Computed values

compound  symmetry  method  result
SnMg$_{2}$LaGe  I4mm, no. 107  DFT-r2SCAN  plasma frequency 4.48 eV; rms Fermi velocity 6.35 ×10⁵ m/s; resistivity times mean free path 16.4 ×10⁻¹⁶ Ω m²; lowest plasma frequency 3.42 eV; highest plasma frequency 6.06 eV; resistivity times mean free path along best axis 9.57 ×10⁻¹⁶ Ω m²
Ti$_{4}$PdS$_{8}$  R$\bar{3}$m, no. 166  DFT-r2SCAN  plasma frequency 1.76 eV; rms Fermi velocity 2.41 ×10⁵ m/s; resistivity times mean free path 41.8 ×10⁻¹⁶ Ω m²; lowest plasma frequency 1.42 eV; highest plasma frequency 1.90 eV; resistivity times mean free path along best axis 35.0 ×10⁻¹⁶ Ω m²
Ni$_{4}$CaAs$_{2}$  P4$_{2}$/mnm, no. 136  DFT-r2SCAN  plasma frequency 3.12 eV; rms Fermi velocity 2.66 ×10⁵ m/s; resistivity times mean free path 15.4 ×10⁻¹⁶ Ω m²; lowest plasma frequency 2.89 eV; highest plasma frequency 3.54 eV; resistivity times mean free path along best axis 13.3 ×10⁻¹⁶ Ω m²
ZrVSi  I4/mmm  DFT-r2SCAN  plasma frequency 3.33 eV; rms Fermi velocity 4.06 ×10⁵ m/s; resistivity times mean free path 18.9 ×10⁻¹⁶ Ω m²; lowest plasma frequency 2.47 eV; highest plasma frequency 3.69 eV; resistivity times mean free path along best axis 15.8 ×10⁻¹⁶ Ω m²
Cr$_{2}$GaTe$_{4}$  Fd$\bar{3}$m, no. 227  r2SCAN+rVV10  plasma frequency 2.24 eV; rms Fermi velocity 4.24 ×10⁵ m/s; resistivity times mean free path 44.6 ×10⁻¹⁶ Ω m²; spin polarisation of current 19 %
CrFeKS$_{3}$  P2$_{1}$/m, no. 11  DFT-r2SCAN  plasma frequency 0.43 eV; rms Fermi velocity 1.04 ×10⁵ m/s; resistivity times mean free path 310 ×10⁻¹⁶ Ω m²; lowest plasma frequency 0.26 eV; highest plasma frequency 0.59 eV; resistivity times mean free path along best axis 185 ×10⁻¹⁶ Ω m²
AuRh$_{2}$La$_{2}$  P4/mbm, no. 127  DFT-r2SCAN  plasma frequency 3.36 eV; rms Fermi velocity 3.77 ×10⁵ m/s; resistivity times mean free path 18.1 ×10⁻¹⁶ Ω m²; lowest plasma frequency 3.26 eV; highest plasma frequency 3.54 eV; resistivity times mean free path along best axis 17.0 ×10⁻¹⁶ Ω m²
Ir$_{12}$Zr$_{2}$Si$_{7}$  P$\bar{3}$, no. 147  DFT-r2SCAN  plasma frequency 1.26 eV; rms Fermi velocity 2.46 ×10⁵ m/s; resistivity times mean free path 84.1 ×10⁻¹⁶ Ω m²; lowest plasma frequency 1.04 eV; highest plasma frequency 1.60 eV; resistivity times mean free path along best axis 53.8 ×10⁻¹⁶ Ω m²